AgFeS2 (space group I-42d), Pb substituting for Ag, 1 in 16 by DFT-PBEsol -> substitution energy -0.35 eV
BaMgAuAg (space group No. 160), neutral Mg_Au, 32-atom cell, from the pure elements by DFT-PBEsol -> formation enthalpy 1.40 eV
AgCu3In (space group No. 2), neutral V_Cu (site 3 of 4), 30-atom cell, from the pure elements by DFT-HSE06 (remark: doubtful: it includes the strain energy of another functional's geometry) -> formation enthalpy 0.55 eV
MnNi14As (space group No. 123), neutral Mn_Ni (site 2 of 5), 32-atom cell by PBEsol+DMFT -> largest long-lived d-shell local moment in the paramagnetic state 3.547 μB, maximum instantaneous local moment of a d shell 3.703 μB
TiAl3-type Pd3In (space group No. 139), W_Pd (site 2 of 2), 1 in 24 by PET-OMat-S (machine-learned potential) -> substitution energy 1.97 eV
BaSc2As2 (space group I4/mmm) by DFT-PBEsol -> ΔH_f -1.09 eV per atom
TiNbC (space group No. 166), neutral V_Nb, 24-atom cell, from the pure elements by DFT-r2SCAN -> formation enthalpy 4.21 eV
Ti6PtTe2 (space group P-62m), (10-10) surface, 6.2 Å film by HISS -> D(E) averaged from about 0.2 eV below to about 0.2 eV above E_F 0.758 states/eV per atom
(10-10) NiCu surface (space group No. 194), 4.3 Å film by DFT-PBEsol -> average nearest-neighbour interatomic distance 2.378 angstrom, geometric slab thickness excluding atomic radii 2.858 angstrom, minimum interatomic distance 2.337 angstrom
(110) VIrCuGa surface (space group No. 216), 14.7 Å film by DFT-PBEsol -> magnetization M 0.12 μB per atom
La4PtSeS2 (space group No. 74) by r²SCAN+SOC (remark: doubtful: it includes the strain energy of another functional's geometry) -> ΔH_f -2.06 eV per atom
(001) CsBH4 surface (space group No. 216), 14.4 Å film by DFT-HSE06 -> ionization potential 7.28 eV
ScZrSnC (space group P63mc), (10-10) surface, 11.6 Å film by EV93 (remark: doubtful) -> D(E) averaged from about 0.2 eV below to about 0.2 eV above E_F 0.455 states/eV per atom
ScSe (space group No. 194), neutral V_Sc, 32-atom cell by DFT-r2SCAN -> D(E) averaged from about 0.4 eV below to about 0.4 eV above E_F 0.471 states/eV per atom
Sn5Se5S (space group No. 12) by PET-MAD-S 1.6 (machine-learned potential) -> compression modulus 44 GPa
D03 Fe3Ga (space group No. 225), Hg_Ga, 12.5% Hg by AM05 -> net μ_spin per cell 48.46 μB, maximum local spin moment 2.422 μB
Ba4Ga3Ge (space group No. 25), neutral V_Ba (next to 8 Ba, 5 Ga and 2 Ge), 32-atom cell, from the pure elements by DFT-HSE06 (remark: doubtful: it includes the strain energy of another functional's geometry) -> formation enthalpy 1.86 eV
(010) Ba2YS3 surface (space group No. 12), 6.3 Å film by DFT-r2SCAN -> D(E) averaged from about 0.2 eV below to about 0.2 eV above E_F 0.358 states/eV per atom
(10-10) PdNi5 surface (space group No. 164), 11.0 Å film by DFT-r2SCAN -> WF 4.65 eV
Sr3Ni4Sb4 (space group No. 121), Ca_Sr, 1 in 9 by r²SCAN+rVV10 -> D(E) averaged from about 0.4 eV below to about 0.4 eV above E_F 0.611 states/eV per atom
Ni8AgCu3Sn4 (space group No. 123), Sb_Sn (next to 4 Ag, 2 Cu and 8 Ni), 1 in 8 by DFT-HSE06 (remark: doubtful: it includes the strain energy of another functional's geometry) -> substitution energy 0.01 eV
RuCu3Zn4 (space group No. 123) by DFT-PBEsol -> D(E) averaged from about 0.4 eV below to about 0.4 eV above E_F 0.375 states/eV per atom
2H-WSe2 (space group P63/mmc), Hf substituting for W, 1 in 8 by DFT-HSE06 (remark: doubtful: it includes the strain energy of another functional's geometry) -> substitution energy -0.70 eV
(100) VO surface (space group No. 129), 7.0 Å film by DFT-PBEsol -> WF 3.72 eV